First-principles data

When the Sn$_{4}$AuCo (101) surface (space group P4/mmm) (11.1 Å film) is calculated with DFT (r2SCAN), the work function Φ is 4.3 eV.
When As substituting for S in a sheet of TaS2 (12.5% As) is calculated with MS2 (remark: doubtful: the cells may differ in a second way, such as a distortion that only some of them made, so their differences needn't come from the stated change), the DOS near E$_{F}$ (about ±0.4 eV) is 0.618 states/eV per atom.
When MnTiF6 (space group Fm-3m) is calculated with DFT-PBEsol (remark: doubtful), the effective mass of electrons is 2.51 m0.
We ran HISS on a (11-20)-oriented slab of AlInSc (about 14 Å thick) and found that its work function Φ is 4.3 eV.
When MoReSn2S8 (space group P-6m2) is calculated with r²SCAN+rVV10, the formation energy per atom is -0.4 eV atom⁻¹.
We ran DFT (r2SCAN) on Ni$_{5}$Ta (space group P2/m) and found that its a is 3.599 Å, its b lattice parameter is 3.617 Å, its lattice constant c is 5.593 Å, its volumetric mass density is 11.43 g/cm3, its average nearest-neighbour interatomic distance is 2.492 Å and its average bond length from Ta to its 12 closest atoms is 2.545 Å.
We ran DFT-PBEsol on the point defect Va$_{Co}^{0}$ (12-fold site) in Ga$_{4}$Co$_{2}$Mn (space group P4/mmm) (28-atom cell) and found that its DOS near E$_{F}$ (about ±0.4 eV) is 0.600 states/eV per atom, its spin polarisation of the electronic states near the Fermi level is 0.65 %, its total spin moment per cell is 0.802 μ_B and its maximum atom-resolved spin moment is 2.162 μ_B.
We ran PET-OMAD-S (machine-learned potential) on the point defect Va$_{Cu}^{0}$ in In$_{3}$CuAgAu (space group C2/m) (36-atom cell, from the pure elements) and found that its defect formation energy is 0.1 eV.
We ran BEEF-vdW on the point defect Va$_{Fe}^{0}$ (site 5 of 6) in Ga$_{9}$Fe$_{13}$ (space group C2/m) (44-atom cell, Fe-rich) (remark: doubtful: it includes the strain energy of another functional's geometry) and found that its defect formation energy is 0.5 eV.
We ran DFT-PBEsol on the point defect Au$_{Pt}$ in Al$_{6}$CuPt (space group Pmmm) (25% Au) (remark: doubtful: the k-mesh, or the interpolation on it, may be too coarse) and found that its DOS near E$_{F}$ (about ±0.4 eV) is 0.359 states/eV per atom.
We ran hybrid DFT (HSE06) on the point defect Mo$_{Cr}$ in L12 Ni$_{3}$Cr (space group Pm-3m) (1 in 8) (remark: doubtful) and found that its energy of substitution is -0.8 eV.
When the point defect Os$_{Fe}$ in δ-Al$_{3}$FeSi$_{2}$ (space group Pbcn) (1 in 4) is calculated with WC (remark: doubtful: it includes the strain energy of another functional's geometry), the energy of substitution is -0.1 eV.
We ran optB88-vdW on Al$_{2}$Rh (space group P-62m) and found that its DOS near E$_{F}$ (about ±0.2 eV) is 0.277 states/eV per atom.
When the point defect Zr$_{Ca}$ in La$_{5}$Ca (space group P4/mmm) (1 in 4) is calculated with r²SCAN+SOC, the energy of substitution is 0.8 eV.
We ran r²SCAN-L on the point defect Hg$_{In}$ in In$_{2}$MnTi$_{6}$ (space group P-62m) (1 in 6) and found that its DOS near E$_{F}$ (about ±0.4 eV) is 1.171 states/eV per atom.
We ran DFT (LDA) on a 2D sheet of Sb$_{2}$Se$_{3}$ and found that its conduction band minimum below the vacuum level is 4.1 eV.
We ran r²SCAN+SOC on AuRu$_{2}$Sc$_{3}$ (space group P4/mmm) (remark: doubtful: it includes the strain energy of another functional's geometry) and found that its formation energy per atom is -0.8 eV atom⁻¹.
We ran DFT (r2SCAN) on the AlIn$_{2}$ (010) surface (space group Fddd) (9.7 Å film) and found that its average nearest-neighbour interatomic distance is 2.888 Å, its separation of the film's two opposite outermost atomic planes is 7.872 Å and its minimum nearest-neighbour distance is 2.708 Å.
We ran EAM (force field) on Al$_{2}$AgCo (space group I-4m2) (remark: doubtful: it relaxed to a cell whose proportions differ from the given one's by over 8%) and found that its VRH shear modulus G is 44.91 GPa, its Hill-averaged Young's modulus is 120.6 GPa, its C11 is 168.4 GPa, its C12 is 109.3 GPa, its C13 is 108.1 GPa and its C33 is 164.6 GPa.
When the point defect Zn$_{Ag}$ in InAgMg$_{2}$Ba (space group I4mm) (20% Zn) is calculated with sX-LDA, the DOS near E$_{F}$ (about ±0.4 eV) is 0.658 states/eV per atom.
We ran GFN1-xTB (tight binding) on Ti$_{4}$MgO$_{8}$ (space group I-4m2) and found that its DOS near E$_{F}$ (about ±0.4 eV) is 0.829 states/eV per atom.
When the point defect Cl$_{O}$ (2-fold site) in ordered Rb$_{1.5}$Na$_{0.5}$WO$_{4}$ (space group P-3m1) (1 in 24) is calculated with r²SCAN+rVV10, the energy of substitution is 2.9 eV.
We ran DFT (r2SCAN) on the point defect Mg$_{Ag}$ in Ag$_{2}$Au$_{10}$La (space group P-1) (1 in 4) and found that its a is 5.565 Å, its b lattice parameter is 7.224 Å, its lattice constant c is 7.278 Å, its ⟨d$_{NN}$⟩ (dopant site, 10-fold coordination) is 2.768 Å and its relative change in mean atomic volume is -0.127 %.
When Zn$_{3}$NiRh$_{2}$ (space group P-3m1) is calculated with optPBE-vdW, the DOS near E$_{F}$ (about ±0.4 eV) is 0.542 states/eV per atom.